r2SCAN+D3(BJ) predicts that ZrTi3Te8 in R-3m (-0.5% uniaxial strain along [1-100]) has a unit cell dimension a of 7.603 Å, a lattice constant c of 20.73 Å, a mass density of 6.010 g/cm3, an average nearest-neighbour interatomic distance of 2.784 Å, a d$_{min}$(Te–first shell) of 2.771 Å and a maximum distance from Te to its first-shell neighbors of 2.864 Å.
hybrid DFT (HSE06) predicts that KNa$_2$VO$_4$ in I-42m, tetragonal (at 7.5 GPa) has a unit cell dimension a of 5.604 Å, a lattice constant c of 6.784 Å, a mass density of 3.118 g/cm3, an average nearest-neighbour interatomic distance of 1.948 Å, a d$_{min}$(Na–first shell) of 2.195 Å and a maximum distance from Na to its first-shell neighbors of 2.195 Å.
HSE06+D3 predicts that N in C222$_1$, orthorhombic (at 3 GPa) (remark: doubtful: two programs disagree under rVV10) has a unit cell dimension a of 3.658 Å, a lattice constant c of 6.104 Å, a d$_{min}$(N–first shell) of 1.101 Å, a maximum distance from N to its first-shell neighbors of 1.101 Å and a relative volume change of -25.96 %.
DFT (PBEsol) gives Mo$_2$Ru$_3$Ni in P-6m2, hexagonal a unit cell dimension a of 2.721 Å, a lattice constant c of 12.74 Å, a mass density of 11.26 g/cm3 and an average nearest-neighbour interatomic distance of 2.616 Å.
DFT (r2SCAN) predicts that LaRh2Si2N in I4/mmm has a unit cell dimension a of 4.027 Å, a lattice constant c of 11.73 Å, a mass density of 7.244 g/cm3, an average nearest-neighbour interatomic distance of 2.121 Å, a d$_{min}$(La–first shell) of 2.848 Å and a maximum distance from La to its first-shell neighbors of 2.848 Å.
hybrid DFT (HSE06) predicts that Pb$_2$CdS$_3$ in Cmcm, orthorhombic has a unit cell dimension a of 5.890 Å, a cell parameter along the b axis of 17.10 Å, a lattice constant c of 5.883 Å, a mass density of 6.982 g/cm3 and an average nearest-neighbour interatomic distance of 2.706 Å.
r2SCAN+D3(BJ) gives δ-GaSe in P63mc (+2% uniaxial strain along [11-20]) a unit cell dimension a of 3.760 Å, a lattice constant c of 32.04 Å, a mass density of 4.974 g/cm3, an average nearest-neighbour interatomic distance of 2.443 Å, a d$_{min}$(Ga–first shell) of 2.431 Å and a maximum distance from Ga to its first-shell neighbors of 2.470 Å. When unstrained GaSe (hexagonal, P63/mmc) is measured, the density is 5.03 g/cm³. When unstrained GaSe (δ, P63mc) is measured, a = 3.755, c = 31.99 Å (single crystal, X-ray diffraction).
DFT (r2SCAN) gives Ba5SSe4 in Immm a unit cell dimension a of 4.666 Å, a cell parameter along the b axis of 6.607 Å, a lattice constant c of 23.35 Å, a mass density of 4.773 g/cm3, an average nearest-neighbour interatomic distance of 3.282 Å and a d$_{min}$(S–first shell) of 3.242 Å.